1. tetragonal WSi2 (I4/mmm), (110) surface, 9.1 Å film: PBEsol E<sub>surf</sub> 2.52 J m-2
2. ZrMoN<sub>2</sub> (No. 187), (11-20) slab, 6.0 Å slab: PBEsol E<sub>surf</sub> 1.95 J m-2